Q: What does GGA-PBEsol give for ordered Hg₀.₂₅Mg₀.₇₅Te₀.₇₅Se₀.₂₅ in R3m, #160?
A: The heat of formation is -0.72 eV/atom.

Q: What does r2SCAN+SOC give for Zr3V2NbN6 in P3m1 (remark: doubtful: it includes the strain energy of another functional's geometry)?
A: The heat of formation is -1.48 eV/atom.

Task: estimate the r²SCAN result for ordered Cd₀.₂₅Hg₀.₅Zn₀.₂₅Te in R3m, #160.
Answer: heat of formation -0.36 eV/atom

Q: What does HSE give for TiTaGe₂Si₂ in C2/m, #12?
A: The heat of formation is -0.29 eV/atom.

Q: What does GGA-PBEsol give for Mo4ZnInC2 in P-6m2?
A: The heat of formation is -0.06 eV/atom.

Task: estimate the r²SCAN result for ordered Ta₀.₇₅Nb₀.₂₅Cr₂ in P4̄m2, #115.
Answer: heat of formation 0.08 eV/atom

Q: What does GGA-PBEsol give for KRbNa2ZrS3Se in Cm?
A: The heat of formation is -1.30 eV/atom.

Q: What does r²SCAN give for ordered Sn₀.₂₅Ge₀.₂₅Si₀.₅O₂ in P2/m, #10?
A: The heat of formation is -2.26 eV/atom.